Al2GaAs3 (space group I-4m2), (100) surface, 8.0 Å film by TPSS (remark: doubtful: it includes the strain energy of another functional's geometry) -> surface energy per unit area 0.68 J/m^2
Ru2CoNiAl4 (space group R-3m), Pd substituting for Ru, 1 in 8 by PBEsol -> DOS within ~0.4 eV of E_F 0.290 states/eV per atom